Calculated properties

amorphous indium gallium zinc oxide with an atomic ratio of In:Ga:Zn = 1:1:4, O atom (neighbours Ga at 1.84 Å (which has 4 O), Ga at 1.85 Å (3 O), Zn at 1.95 Å (4 O); 2.91 Å from the defect) at an O vacancy with one H 2.5 Å away (charge 0; as H on metal; the missing O was bonded to 1 In, 1 Ga and 2 Zn; the metals nearest to the vacant site are Ga at 1.8 Å, Zn at 2.1 Å, In at 2.4 Å, Zn at 2.5 Å and Ga at 3.3 Å) by HSE06 on r2SCAN geometries (remark: a learned potential made the glass; this form is never the stable one in HSE06) => s-channel spin population in the atom's projector augmented-wave sphere 0.004 electrons, p-projected spin density integrated over the atomic PAW sphere 0.058 electrons
α-Al₂O₃, F-Y pair (FO–YAl), charge-state-specific ground-state geometry by DD-r2SCAN (remark: its two charges lie on unlike sites or axes; not checked against measurements) => (+/-) level relative to the valence band maximum 8.31 eV, dε(+1/-1)/dP, referenced to the VBM 13 meV/GPa, rate of change with pressure of E_C − E_T for the (+1/-1) level 37 meV/GPa
monoclinic ZrO₂, Co on the Zr site (CoZr), defect charge +2, electron spin 5/2, point symmetry ~C1 by r2SCAN on HSE06 geometries (remark: a lower, rearranged state exists; the ground state is unsure) => total spin population on the Co atoms 2.34 electrons, total spin population on the O atoms 2.70 electrons, total spin population on the Zr atoms -0.05 electrons
N_O point defect close to the interface of amorphous Al₂O₃ on amorphous InGa₃Zn₂O₈, 5.2 Å from interface 1 in a-Al₂O₃, coordinated by 4 Al by DFT-HSE06 (remark: one site in one model; this method missed its lab check) => isotropic N-14 hyperfine coupling constant of the atom with the largest spin density, charge state 0 25.6 MHz
reaction Ru(EtCp)(dmpd)* → Ru(EtCp)* + dmpd* on Ru(10-15), dmpd: 2,4-dimethylpentadienyl by harmonic transition-state theory on optB88-vdW//rev-vdW-DF2 (remark: the same calculation in rev-vdW-DF2 missed its lab check on barriers; an adsorbate's ring lies on the surface, and has nearly left its metal) => log10 of the reverse rate coefficient in s⁻¹ per surface site at 300 °C, for unit coverages of the reacting species -7.7
fluorinated ZnO(101̄0) surface of wurtzite, 11.9 F per nm², surface Zn atom (bonded to 2 F and O, and to Cl of the adsorbate; 1.2 Å below the adsorbate-free surface's top heavy atom) beside reacted SiMe3Cl (split into C3H9Si (on F) and Cl (on Zn)), adsorbed at a surface density of 0.75 × 10¹⁴ per cm² by r2SCAN ΔSCF on r2SCAN+rVV10 geometries (remark: its lab check passed, but had no case like this; the surface is metastable, as it has a lower form; its calibration, in a metal, may not carry over; other products may be lower) => Zn 2p3/2 core ionization energy (relative to the vacuum level of the surface with no adsorbate, calibrated using one experimental peak) 1028.69 eV
hydroxylated α-cristobalite SiO₂(101) with 4.9 single silanols per nm², reaction O-Sb(OEt)2* + H2O + H2O → O-Sb(OH)(OEt)* + EtOH + H2O (co-reactant's ligand exchange; following O-H* + Sb(OEt)3 → O-Sb(OEt)2* + EtOH; the grafted Sb is bonded to one O of the surface), surface supercell of 1.63 nm² by ωB97M-V//r2SCAN+rVV10 with a CCSD(T) cluster correction (remark: not checked against measurements) => adsorption energy of both molecules together, before reaction, negative if bound -1.23 eV, overall reaction energy, from separated reactants to separated products 0.31 eV, reaction energy from separated reactants to adsorbed products, before desorption -0.45 eV, total desorption energy of the two gaseous products 0.76 eV
AlN (wurtzite), Ca content 16.7% and Hf content 16.7% of cation sites, (0001) layer under equibiaxial strain of -3%, one Al₃₂Ca₈Hf₈N₄₈ special quasi-random cell, domain-wall-free polarity inversion through the h-BN-like layered structure by DFT (LDA) (remark: not checked against measurements; the saddle didn't fully converge) => energy barrier to polarisation reversal, ΔE_b 451.9 meV per formula unit
otherwise hydrogen-terminated Si(110) surface, band of the bend of SiH bonded to three Si (4 modes per cell) at the reacting site after the step Br* + H* → HBr(g) (at two bonded surface atoms (Ge-Br and Ge-H)), simulation cell of 1.3 nm² by r2SCAN+rVV10 (remark: the product may have lower forms) => harmonic wavenumber of the lowest mode in the band 618 1/cm, highest harmonic normal-mode frequency within the band 635 1/cm
amorphous Ta3N5, reaction Ta-N + H2S → Ta-SH + H-N of one molecule with one Ta-N bond, at one 2.09 Å bond picked as typical, with the attacked Ta bonded to 5 N, and the leaving N to 4 Ta at angles of 97°, 99° and 148° to the bond, with the molecule beside it, before it reacts by r2SCAN+rVV10 (remark: a learned potential made the glass; other bonds change too) => Bader charge on Ta at the site of attack 2.51 e, partial charge (Bader) on the leaving N -1.58 e, atoms-in-molecules (AIM) net charge of the molecule's sulfur 0.05 e, q_Bader(transferred H) -0.05 e
ordered Hf₀.₅Zr₀.₅O₂ [Pc], W on the Hf site (WHf), polar orthorhombic phase, Hf and Zr in alternate (001) planes, charge -1, spin 3/2, about C1 symmetry, nucleus: Zr with 7 O at 2.05 to 2.29 Å, 3.42 Å from the atom with the most spin by r2SCAN on HSE06 geometries (remark: hardly checked against measurements for such a metal; the isotropic part lacks core polarization; in a test radical the isotropic part was over 25% off the all-electron value) => ⁹¹Zr dipolar hyperfine term T (A∥ = a_iso + 2T) -0.24 MHz
zinc-blende InP [F-43m], N on P's site next to O on P's site, charge 0, spin 1/2, about Cs symmetry, nucleus: In with 1 N at 2.23 Å and 3 P at 2.58 to 2.59 Å, 3.72 Å from the atom with the most spin by r2SCAN on HSE06 geometries (remark: the isotropic part lacks core polarization; in a test radical the isotropic part was over 25% off the all-electron value) => ¹¹⁵In isotropic hyperfine constant 188 MHz, anisotropic ¹¹⁵In hyperfine interaction constant b (A∥ = a + 2b) 8.19 MHz
underdense amorphous InGaZnO₄ of density 4.75 g/cm³, H atom (neighbours Zn at 1.68 Å (which has 3 O), In at 2.13 Å (5 O); nearest O at 2.69 and 3.08 Å) at an O vacancy holding one H (charge 0; as H on metal; the missing O was bonded to 2 In and 1 Zn; nearest metals In at 2.1 Å, Zn at 2.2 Å, In at 2.4 Å, Ga at 3.1 Å and Ga at 3.8 Å) by LAK on r2SCAN geometries (remark: not checked against measurements; a learned potential made the glass; it may ionize in a larger cell; this form is never the stable one in HSE06) => ¹H isotropic hyperfine coupling constant 62.3 MHz, smallest-magnitude principal value of the ¹H hyperfine tensor 57.4 MHz, ¹H A-tensor principal value (middle by absolute value) 58.3 MHz, principal value of A(¹H) with the largest magnitude 71.3 MHz
the reaction Zr(CH3O)(MeCp)2(CH3)* → Zr(CH3O)(MeCp)(CH3)* + (MeCp)* on Si-terminated ZrSi2(021) (axes c < a < b) by RPBE//rev-vdW-DF2 (remark: this method puts whole depositions too far uphill) => energy change of the surface reaction, each species adsorbed on its own 0.18 eV
PtAl₂ [Fm3̄m], B at an interstitial site (Bᵢ), most stable, B-for-Pt kick-out, B surrounded by 8 Al, host Pt relaxed off lattice sites, μ_B from B₂H₆ with loss of H₂ by r2SCAN+rVV10 on rescaled r2SCAN geometries (remark: not checked against measurements; the lowest interstitial has a host atom off its site, which may take a high barrier to reach; in the undisturbed crystal it would dissolve less, bind to vacancies much more strongly and perhaps move faster) => solution energy without ZPE correction 1.39 eV, solution energy E_sol with r²SCAN ZPE 1.02 eV
amorphous indium gallium zinc oxide with an atomic ratio of In:Ga:Zn = 2:1:2, Zn atom (with a share of the trapped electrons; neighbours O at 1.89, 1.89 and 1.93 Å; nearest metal Zn at 2.85 Å; 2.54 Å from the defect) at an O vacancy (charge 0; the missing O was bonded to 1 In and 3 Zn; nearest metals Zn at 1.5 Å, In at 1.9 Å, Zn at 2.3 Å, Zn at 2.5 Å and Zn at 3.7 Å) by DFT-r2SCAN (remark: a learned potential made the glass) => change in s-orbital occupation in the atomic sphere relative to the same atom in the defect-free structure 0.07
amorphous In-Ga mixed oxide with a molar In-to-Ga ratio of 1:2, O atom (bonded to 3 Ga at 1.84 to 1.98 Å), defect-free, melt-quenched sample 4 by HSE06 on r2SCAN geometries (remark: such values missed their lab check; a learned potential made the glass) => NQCC C_Q for ¹⁷O 6.01 MHz
hafnon (HfSiO₄), P-Ti pair (PSi–TiHf), charge 0, spin 1/2, about C2v symmetry, nucleus: O with 1 Si at 1.63 Å, 1 Ti at 2.09 Å and 1 Hf at 2.21 Å, 2.09 Å from the atom with the most spin, mean of 2 alike by DD-PBE0 on HSE06 geometries (remark: the sign means little, as η is near 1) => quadrupolar coupling constant χ of oxygen-17 -2.82 MHz
CO on the mixed aluminum/ruthenium-terminated RuAl (110) surface by rev-vdW-DF2 => ZPE change on adsorption 0.07 eV, net QTAIM charge on the adsorbate -0.28 e, ΔΦ upon adsorption (1 adsorbate per 1.01 nm²) 0.30 eV, highest harmonic vibrational frequency of the adsorbate 1945 1/cm
amorphous In-Zn mixed oxide with a molar In-to-Zn ratio of 1:3, O atom (bonded to 1 In and 3 Zn; 2.95 Å from the defect) at an O vacancy with one H 3.7 Å away (charge -1; as H on metal; the missing O was bonded to 4 Zn; the metals nearest to the vacant site are Zn at 1.3 Å, Zn at 1.7 Å, Zn at 1.7 Å, Zn at 2.8 Å and In at 3.3 Å) by DFT-r2SCAN (remark: not checked against measurements; a learned potential made the glass; it may ionize in a larger cell; metals trap two of the electrons, and in HSE06 such forms are almost never as stable as charge +1; includes a lasting rearrangement of the glass; without the cell's charged background, about 0.2 eV higher per unit of positive charge; with the core hole its sign may differ) => initial-state ΔBE(O 1s) vs. the O mean in the defect-free film -0.01 eV, initial-state O 1s core-level binding energy shift relative to the same atom in the defect-free structure -0.28 eV
SiO₂/Si₀.₇₅Ge₀.₂₅(110) strained to Si, O atom (bonded to 2 Si at 1.61 to 1.65 Å with an angle of 138°; 3.3 Å from the defect's centre; 0.4 Å into the amorphous SiO2 from the interface) at a Si dangling bond (backed by three Si, a centre of the Pb family) (charge 0; spin moment 1 μB; 1.0 Å into the Si0.75Ge0.25 from the interface) in a stack by r2SCAN ΔSCF on HSE06 geometries (remark: atoms' shifts narrowly missed their lab check; one small model of the interface; the mean of any spin-split line) => O 1s BE shift (reference: mean peak position inside the amorphous SiO₂, defect absent) -1.01 eV
rutile-structured TiO₂ with P-for-Ti and N-for-O substitutions (1 and 1, respectively, per 16-f.u. supercell), lowest-energy ordering found, stress-free Cm structure, ideal rutile setting with a ≤ b, clamped single-domain response at 0 K by r2SCAN+rVV10 with PBEsol's Born charges and ε∞ (remark: this method missed its lab check; the rutile cell is partly reconstructed; the rutile cell can't hold a distortion that may lower it; the cell is polar, so this may be a frozen ferroelectric's response; undoped rutile TiO2 comes out much too soft) => avg. static dielectric constant κ 96.5, static relative permittivity along the a axis 66.3, static relative permittivity along the b axis 74.8, static relative permittivity along the c axis 149
monolayer MoS2, with one top S in 16 missing, reaction WF6 → WF5* + F* (dissociative adsorption), surface supercell of 1.40 nm² by r2SCAN+rVV10 => zero-point energy correction to the adsorption energy before reaction 0.01 eV, zero-point vibrational contribution to the energy of reaction, with the separated reactants as the zero of energy and the product as the final state -0.01 eV
Cl/Cu(100) at a coverage of 1.0 atoms/nm², recoil ejection of Cu from the surface, outward normal recoil of Cu (8 Cu-Cu, 1 Cu-Cl surface bonds, depth 1.67 Å below the top atom), cell area 1.01 nm², 0 K by r2SCAN molecular dynamics (remark: this method missed its lab check on differences between elements' cohesive energies; it probably has to squeeze past another atom; from the kinematics of one elastic head-on hit from behind, so not a sputtering threshold) => He ion energy required to give the threshold recoil in a head-on elastic collision 23.3 eV, Ne ion energy required to give the threshold recoil in a head-on elastic collision 7.10 eV, Ar ion energy required to give the threshold recoil in a head-on elastic collision 5.48 eV, Kr ion energy required to give the threshold recoil in a head-on elastic collision 5.30 eV, Xe ion energy required to give the threshold recoil in a head-on elastic collision 5.91 eV, incident e⁻ energy at the onset of ejection by direct momentum transfer 133 keV
MgZnO2 (Pmc21) with Al on 12.5% of the Mg sites (2.6×10²¹ cm⁻³), ordered alloy, periodic array of neutral dopants, at the undoped r2SCAN lattice, no spin-orbit coupling by LAK on r2SCAN geometries (remark: the same calculation in HSE06 missed its lab check) => Fermi level position above the VBM 4.346 eV, absorption-edge blueshift 1.518 eV, m*_opt (electrons) 0.598 m₀, unscreened Drude plasma energy 2.47 eV
single Cu adatom at a close-packed step on the Au(100) surface by DFT-PBEsol => ΔE(terrace → step foot) -0.171 eV
amorphous In-Ga mixed oxide with a molar In-to-Ga ratio of 1:5, O atom (bonded to 2 In and 2 Ga; 2.70 Å from the defect) at an O vacancy (charge 0; the missing O was bonded to 3 Ga; nearest metals Ga at 1.5 Å, Ga at 2.0 Å, Ga at 2.1 Å, In at 3.5 Å and Ga at 3.7 Å) by LAK on r2SCAN geometries (remark: such values missed their lab check; a learned potential made the glass) => NQCC C_Q for ¹⁷O -4.18 MHz
thermal ALD of Co on Co(0001) from Co(CO)3(NO), then chd, doses: 10 Pa for 2 s then 100 Pa for 10 s, with 5 s purges, chd: 1,3-cyclohexadiene by a mean-field microkinetic model on RPBE//rev-vdW-DF2 (worse than guessing on published processes) (remark: this model missed its lab check; the model has no sink for the precursor's carbon, so any that stays limits growth; saturation is unsure, as dense layers rebuild the surface; no growth of Co; that may be false, as this functional puts deposition too far uphill; not yet steady) => net growth per cycle (GPC) of Co at 300 °C 0.15 atoms/nm²
the reaction Rh(cod)(Cp)* → Rh(cyclo[CH2CH2CHCHCH2CHCHCH])(Cp)* + H* on Rh(211) precovered with 7.3 CO per nm², 1.78 nm² cell, cod: 1,5-cyclooctadiene by r2SCAN+rVV10//rev-vdW-DF2 (remark: the same calculation in rev-vdW-DF2 missed its lab check on clean surfaces' barriers; an adsorbate's ring lies on the surface, and has nearly left its metal; the barrier may be far too high, as the path may not begin at the reactant's lowest pose; the slab's lower magnetic state isn't used) => forward activation barrier from the adsorbed reactant 0.75 eV
TS3 of Ga-Sb bond oxidation by aqueous Br₂ in the Ga(OH)₂(H₂O)-SbH₂ model cluster of GaSb, 3 further explicit waters, etchant at 1 mol/L, multistep oxidation; at this point: Ga-Sb breaks by ωB97M-V/SMD//B3LYP-D4 => Ga-Sb WBO (bond to leaving group) 0.33, IAO charge on the central Ga atom 1.27 e, leaving Sb atom charge (IAO) 0.67 e
O on C's site with added H near the interface of nitrided SiO2 on the polar faces of 4H-SiC, 6.8 Å inside 4H-SiC at interface 1 with nitrided SiO₂ (Si face, (0001)) by DFT-HSE06 (remark: one site in one model; the passivant doesn't stay bonded at the defect) => total spin magnetisation in charge state 0 1 μB, largest atomic Hirshfeld spin population, on Si, charge state 0 0.29 μB
reaction Ir(EtCp)(chd)* → Ir(cyclo[C(CHCH3)CHCHCHCH])(chd)* + H* on Ir(211), chd: 1,3-cyclohexadiene by harmonic transition-state theory on optB88-vdW//rev-vdW-DF2 (remark: the same calculation in rev-vdW-DF2 missed its lab check on barriers; an adsorbate's ring lies on the surface, and has nearly left its metal; the saddle is mainly another motion than the bond's breaking) => log10 of the forward rate constant in s⁻¹ at 200 °C 8.7, log10 of the forward rate constant in s⁻¹ at 300 °C 9.3, log10 of the forward rate constant in s⁻¹ at 400 °C 9.8, log10 of the reverse rate coefficient in s⁻¹ per surface site at 300 °C, for unit coverages of the reacting species -2.5